DFT (LDA) gives a Si dopant on a P site in CuSrP (space group P63/mmc) (1 in 8) (remark: doubtful: it includes the strain energy of another functional's geometry) a substitution energy E_sub of 1.5 eV.
DFT-PBE predicts that a (010)-oriented surface of Pt2TaSc (space group Amm2) (8.7 Å film) (remark: doubtful: it includes the strain energy of another functional's geometry) has an E_surf of 1.6 J m-2.
HSE03 gives an isolated sheet of MoPBr (space group P63mc) (3 layers) (remark: doubtful: the step to a band edge, which was taken from another method's bands, may not hold here) a calculated Eg of 0.0 eV.
DFT-PBE gives a (010)-oriented surface of beta-ZrSi (space group Cmcm) (14.8 Å film) (remark: doubtful: it includes the strain energy of another functional's geometry) an E_surf of 2.1 J m-2.
DFT-r2SCAN gives a (001)-oriented surface of stishovite (SiO2) (5.3 Å film) an E_vac − E_CBM of 3.1 eV. Measurements on SiO2 (phase not stated) find an electron affinity of 0.9 eV.
DFT-r2SCAN predicts that a neutral missing Ba atom in NbTiBa2O6 (space group P4/mmm) (30-atom cell, from the pure elements) has an energy of formation of 4.1 eV.
DFT-HSE06 gives an isolated sheet of Zn2PBr (space group P3m1) (1 layer) a calculated minimum direct energy gap of 1.209 eV.
PET-OMAD-S+D3(BJ) (machine-learned potential) predicts that Sb8SeSTe10 (space group P-1) has a bulk modulus K of 49 GPa.
DFT-PBEsol predicts that a N dopant on a C site (site 7 of 7) in 21R-SiC (space group R3m) (4.76% N) has a calculated widest gap in the density of states around EF of 1.411 eV and a calculated energy separation between the highest filled and lowest empty states of 0.000 eV. In experiments on undoped SiC (21R, R3m), the band gap is 2.86 eV (exciton energy gap, at 4.2 or 6 K).
PBEsol+D3(BJ) gives Sn4S2TeSe5 (space group Pm) a calculated Eg of 0.0 eV.
DFT-HSE06 gives a (0001)-oriented surface of beta-Si3N4 (space group P63/m) (4.4 Å film) an E_vac − E_CBM of 4.2 eV. As measured, Si3N4 (amorphous) has an electron affinity of 2.1 eV.
DFT-HSE06 predicts that a (100)-oriented surface of TiO2(B) (5.9 Å film) has an E_vac − E_VBM of 8.9 eV. As measured, TiO2 (phase not stated) has an ionisation energy of 7.3 eV.